Calculated properties

With r²SCAN, we obtain for tetragonal Ag<sub>4</sub>Sc<sub>3</sub>Y [P4/mmm] a Sc–Ag nearest-neighbor distance of 2.93 Å and an Y–Ag nearest-neighbor distance of 3.15 Å.

Calculations on La8CoRh2Cu [P2/m] with r²SCAN yield a La–Co nearest-neighbor distance of 2.69 Å, a La–Rh nearest-neighbor distance of 2.81 Å and a La–Cu nearest-neighbor distance of 2.93 Å.

With r²SCAN, we obtain for trigonal KMo₂O₈Rb₃ [P3̄m1, trigonal] a Mo–O nearest-neighbor distance of 1.75 Å, a K–O nearest-neighbor distance of 2.64 Å and a Rb–O nearest-neighbor distance of 2.68 Å.

With r²SCAN, we obtain for monoclinic K<sub>2</sub>YCO<sub>7</sub>P [P2<sub>1</sub>/m] a C–O nearest-neighbor distance of 1.25 Å, a P–O nearest-neighbor distance of 1.54 Å, an Y–O nearest-neighbor distance of 2.25 Å and a K–O nearest-neighbor distance of 2.59 Å.

With r²SCAN+rVV10, we obtain for monoclinic C<sub>9</sub>H<sub>11</sub>BrN<sub>2</sub>O<sub>4</sub> [P2<sub>1</sub>] a H–O nearest-neighbor distance of 1.00 Å, a H–N nearest-neighbor distance of 1.03 Å, a C–H nearest-neighbor distance of 1.08 Å, a C–O nearest-neighbor distance of 1.21 Å, an O–N nearest-neighbor distance of 1.23 Å and a d<sub>NN</sub>(C–C) of 1.38 Å.

Calculations on monoclinic Cu<sub>2</sub>Pd<sub>2</sub>Cr [C2/m] with r²SCAN yield a d<sub>NN</sub>(Cu–Cu) of 2.62 Å, a Pd–Cu nearest-neighbor distance of 2.62 Å and a Cr–Pd nearest-neighbor distance of 2.63 Å.

Calculations on tetragonal CuRhFe<sub>2</sub> [P4/mmm] with r²SCAN yield a d<sub>NN</sub>(Fe–Fe) of 2.60 Å and a Rh–Cu nearest-neighbor distance of 2.60 Å.

Calculations on SnIrSe3 [P21/m] with r²SCAN+rVV10 yield an Ir–Se nearest-neighbor distance of 2.50 Å and a Sn–Se nearest-neighbor distance of 2.66 Å.

Calculations on anti-Th3P4-type Bi<sub>3</sub>Pr<sub>4</sub> with r²SCAN+rVV10 yield a Pr–Bi nearest-neighbor distance of 3.24 Å.

With r²SCAN, we obtain for AuNpO5 [C2/m] an Au–O nearest-neighbor distance of 1.95 Å and a Np–O nearest-neighbor distance of 1.96 Å.

With r²SCAN+rVV10, we obtain for monoclinic TlFrSb [C2/m] a d<sub>NN</sub>(Sb–Sb) of 2.87 Å, a Tl–Sb nearest-neighbor distance of 3.13 Å and a Fr–Tl nearest-neighbor distance of 3.83 Å.

Calculations on monoclinic Sn<sub>2</sub>BiTl<sub>3</sub>Te<sub>6</sub> [C2/m] with r²SCAN+rVV10 yield a Sn–Te nearest-neighbor distance of 3.06 Å, a Bi–Te nearest-neighbor distance of 3.13 Å and a Tl–Te nearest-neighbor distance of 3.31 Å.

With r²SCAN, we obtain for monoclinic CoHfScSi<sub>2</sub> [C2/m] a Co–Si nearest-neighbor distance of 2.24 Å, a Sc–Si nearest-neighbor distance of 2.68 Å and a Hf–Si nearest-neighbor distance of 2.72 Å.

With r²SCAN, we obtain for orthorhombic TcMg<sub>2</sub>NaN<sub>4</sub> [Pmn2<sub>1</sub>] a Tc–N nearest-neighbor distance of 1.79 Å, a Mg–N nearest-neighbor distance of 2.07 Å and a Na–N nearest-neighbor distance of 2.35 Å.

Calculations on orthorhombic Ta<sub>2</sub>HfP [Cmcm] with r²SCAN yield a Ta–P nearest-neighbor distance of 2.54 Å and a Hf–P nearest-neighbor distance of 2.73 Å.

Calculations on orthorhombic NpNiBaSe<sub>3</sub> [Cmcm] with r²SCAN+rVV10 yield a Ni–Se nearest-neighbor distance of 2.42 Å, a Np–Se nearest-neighbor distance of 2.81 Å and a Ba–Se nearest-neighbor distance of 3.23 Å.